According to r2SCAN+rVV10, Rb4InGe3Br12 [Im-3m] has an In 5s contribution to N(EF) in states per eV per In atom of 0.64, an In 5p contribution to N(EF) in states per eV per In atom of 0.042, a Ge 4s contribution to N(EF) in states per eV per Ge atom of 0.021, a Ge 4p contribution to N(EF) in states per eV per Ge atom of 0.15 and a Br 4p contribution to N(EF) in states per eV per Br atom of 0.044.
At the r2SCAN level, EuZnGe [P63/mmc] shows a Eu 5d contribution to N(EF) in states per eV per Eu atom of 0.40, a Eu 4f contribution to N(EF) in states per eV per Eu atom of 0.90, a Zn 3d contribution to N(EF) in states per eV per Zn atom of 0.007, a Ge 4s contribution to N(EF) in states per eV per Ge atom of 0.005 and a Ge 4p contribution to N(EF) in states per eV per Ge atom of 0.17.
At the r2SCAN level, YCu2Zn5 [Immm] shows an Y 4d contribution to N(EF) in states per eV per Y atom of 0.95, a Cu 3d contribution to N(EF) in states per eV per Cu atom of 0.085 and a Zn 3d contribution to N(EF) in states per eV per Zn atom of 0.008.
At the r2SCAN level, Ba2InGe2 [P4/mbm] shows a Ba 5d contribution to N(EF) in states per eV per Ba atom of 0.52, an In 5s contribution to N(EF) in states per eV per In atom of 0.080, an In 5p contribution to N(EF) in states per eV per In atom of 0.57, a Ge 4s contribution to N(EF) in states per eV per Ge atom of 0.023 and a Ge 4p contribution to N(EF) in states per eV per Ge atom of 0.46.
At the r2SCAN level, Zr5Al [P-62m] shows a Zr 4d contribution to N(EF) in states per eV per Zr atom of 0.74 and an Al 3p contribution to N(EF) in states per eV per Al atom of 0.20.
According to r2SCAN+rVV10, Ta3WS8 [Imm2] has a Ta 5d contribution to N(EF) in states per eV per Ta atom of 0.40, a W 5d contribution to N(EF) in states per eV per W atom of 0.66 and a S 3p contribution to N(EF) in states per eV per S atom of 0.068.
At the r2SCAN level, Cu11In9 [P2/m] shows a Cu 3d contribution to N(EF) in states per eV per Cu atom of 0.063, an In 5s contribution to N(EF) in states per eV per In atom of 0.064 and an In 5p contribution to N(EF) in states per eV per In atom of 0.27.
At the r2SCAN level, SrAuIn [Pnma] shows a Sr 4d contribution to N(EF) in states per eV per Sr atom of 0.35, an Au 5d contribution to N(EF) in states per eV per Au atom of 0.056, an In 5s contribution to N(EF) in states per eV per In atom of 0.044 and an In 5p contribution to N(EF) in states per eV per In atom of 0.57.
According to r2SCAN, ZrTaC [Pmmn] has a Zr 4d contribution to N(EF) in states per eV per Zr atom of 0.85, a Ta 5d contribution to N(EF) in states per eV per Ta atom of 0.42 and a C 2p contribution to N(EF) in states per eV per C atom of 0.079.
According to r2SCAN, AgSn2 [I4/mmm] has an Ag 4d contribution to N(EF) in states per eV per Ag atom of 0.048, a Sn 5s contribution to N(EF) in states per eV per Sn atom of 0.091 and a Sn 5p contribution to N(EF) in states per eV per Sn atom of 0.41.
At the r2SCAN level, BaAlSn [Pnma] shows a Ba 5d contribution to N(EF) in states per eV per Ba atom of 0.26, an Al 3p contribution to N(EF) in states per eV per Al atom of 0.18, a Sn 5s contribution to N(EF) in states per eV per Sn atom of 0.025 and a Sn 5p contribution to N(EF) in states per eV per Sn atom of 0.17.
At the r2SCAN level, Sc6IrGa2 [Immm] shows a Sc 3d contribution to N(EF) in states per eV per Sc atom of 0.51, an Ir 5d contribution to N(EF) in states per eV per Ir atom of 0.094, a Ga 4s contribution to N(EF) in states per eV per Ga atom of 0.017 and a Ga 4p contribution to N(EF) in states per eV per Ga atom of 0.41.
At the r2SCAN level, Ca2Cu3ZnP4 [P-4m2] shows a Ca 3d contribution to N(EF) in states per eV per Ca atom of 0.059, a Cu 3d contribution to N(EF) in states per eV per Cu atom of 0.076, a Zn 3d contribution to N(EF) in states per eV per Zn atom of 0.003 and a P 3p contribution to N(EF) in states per eV per P atom of 0.18.
At the r2SCAN level, Y6Mg5Sn [Cmmm] shows an Y 4d contribution to N(EF) in states per eV per Y atom of 1.40, a Sn 5s contribution to N(EF) in states per eV per Sn atom of 0.011 and a Sn 5p contribution to N(EF) in states per eV per Sn atom of 0.21.
At the r2SCAN level, B2 ScPt [Pm-3m] shows a Sc 3d contribution to N(EF) in states per eV per Sc atom of 0.49 and a Pt 5d contribution to N(EF) in states per eV per Pt atom of 0.24.
At the r2SCAN level, Mg5In2 [Ibam] shows an In 5s contribution to N(EF) in states per eV per In atom of 0.049 and an In 5p contribution to N(EF) in states per eV per In atom of 0.64.
At the r2SCAN level, CaMgPd2Al2 [P-3m1] shows a Ca 3d contribution to N(EF) in states per eV per Ca atom of 0.34, a Pd 4d contribution to N(EF) in states per eV per Pd atom of 0.18 and an Al 3p contribution to N(EF) in states per eV per Al atom of 0.64.
According to r2SCAN, Ru2TiSi [P4/mmm] has a Ru 4d contribution to N(EF) in states per eV per Ru atom of 0.022, a Ti 3d contribution to N(EF) in states per eV per Ti atom of 0.083 and a Si 3p contribution to N(EF) in states per eV per Si atom of 0.002.
At the r2SCAN level, LaRuIrGa2 [I-4m2] shows a La 5d contribution to N(EF) in states per eV per La atom of 0.53, a La 4f contribution to N(EF) in states per eV per La atom of 0.034, a Ru 4d contribution to N(EF) in states per eV per Ru atom of 0.36, an Ir 5d contribution to N(EF) in states per eV per Ir atom of 0.14, a Ga 4s contribution to N(EF) in states per eV per Ga atom of 0.020 and a Ga 4p contribution to N(EF) in states per eV per Ga atom of 0.20.
According to r2SCAN, IrCuGa4 [I41/amd] has an Ir 5d contribution to N(EF) in states per eV per Ir atom of 0.52, a Cu 3d contribution to N(EF) in states per eV per Cu atom of 0.076, a Ga 4s contribution to N(EF) in states per eV per Ga atom of 0.058 and a Ga 4p contribution to N(EF) in states per eV per Ga atom of 0.31.
At the r2SCAN level, CrCo5P [P4/mmm] shows a Cr 3d contribution to N(EF) in states per eV per Cr atom of 0.54, a Co 3d contribution to N(EF) in states per eV per Co atom of 0.84 and a P 3p contribution to N(EF) in states per eV per P atom of 0.093.
At the r2SCAN level, LaCu2Ga2 [I4/mmm] shows a La 5d contribution to N(EF) in states per eV per La atom of 1.05, a La 4f contribution to N(EF) in states per eV per La atom of 0.082, a Cu 3d contribution to N(EF) in states per eV per Cu atom of 0.13, a Ga 4s contribution to N(EF) in states per eV per Ga atom of 0.052 and a Ga 4p contribution to N(EF) in states per eV per Ga atom of 0.52.
At the r2SCAN+rVV10 level, Tl2RhBr6 [Fm-3m] shows a Tl 6s contribution to N(EF) in states per eV per Tl atom of 0.13, a Tl 6p contribution to N(EF) in states per eV per Tl atom of 0.054, a Rh 4d contribution to N(EF) in states per eV per Rh atom of 2.55 and a Br 4p contribution to N(EF) in states per eV per Br atom of 0.66.
According to r2SCAN, Ca4Pd [I41/amd] has a Ca 3d contribution to N(EF) in states per eV per Ca atom of 0.46 and a Pd 4d contribution to N(EF) in states per eV per Pd atom of 0.054.
According to r2SCAN, ZrTaCu2Ge4 [P4mm] has a Zr 4d contribution to N(EF) in states per eV per Zr atom of 0.36, a Ta 5d contribution to N(EF) in states per eV per Ta atom of 0.33, a Cu 3d contribution to N(EF) in states per eV per Cu atom of 0.051, a Ge 4s contribution to N(EF) in states per eV per Ge atom of 0.011 and a Ge 4p contribution to N(EF) in states per eV per Ge atom of 0.12.
According to r2SCAN+rVV10, Bi2Cu2InO4Te2 [I4/mmm] has a Te 5s contribution to N(EF) in states per eV per Te atom of 0.015 and a Te 5p contribution to N(EF) in states per eV per Te atom of 0.55.
At the r2SCAN level, Pu2Rh3Al [R-3m] shows a Pu 6d contribution to N(EF) in states per eV per Pu atom of 0.27, a Pu 5f contribution to N(EF) in states per eV per Pu atom of 1.06, a Rh 4d contribution to N(EF) in states per eV per Rh atom of 0.23 and an Al 3p contribution to N(EF) in states per eV per Al atom of 0.24.
According to r2SCAN, Nb6InSi [Pm-3] has a Nb 4d contribution to N(EF) in states per eV per Nb atom of 1.43, an In 5s contribution to N(EF) in states per eV per In atom of 0.035, an In 5p contribution to N(EF) in states per eV per In atom of 0.48 and a Si 3p contribution to N(EF) in states per eV per Si atom of 0.37.
According to r2SCAN, NiPd2Pt2 [R-3m] has a Ni 3d contribution to N(EF) in states per eV per Ni atom of 0.33, a Pd 4d contribution to N(EF) in states per eV per Pd atom of 1.15 and a Pt 5d contribution to N(EF) in states per eV per Pt atom of 0.63.
According to r2SCAN, LaPdAg [Pmma] has a La 5d contribution to N(EF) in states per eV per La atom of 1.00, a La 4f contribution to N(EF) in states per eV per La atom of 0.099, a Pd 4d contribution to N(EF) in states per eV per Pd atom of 0.13 and an Ag 4d contribution to N(EF) in states per eV per Ag atom of 0.039.
According to r2SCAN, La3YPt4 [P-1] has a La 5d contribution to N(EF) in states per eV per La atom of 0.85, a La 4f contribution to N(EF) in states per eV per La atom of 0.085, an Y 4d contribution to N(EF) in states per eV per Y atom of 0.79 and a Pt 5d contribution to N(EF) in states per eV per Pt atom of 0.11.
At the r2SCAN level, Sr2Ir2Al3 [C2/m] shows a Sr 4d contribution to N(EF) in states per eV per Sr atom of 0.44, an Ir 5d contribution to N(EF) in states per eV per Ir atom of 0.43 and an Al 3p contribution to N(EF) in states per eV per Al atom of 0.46.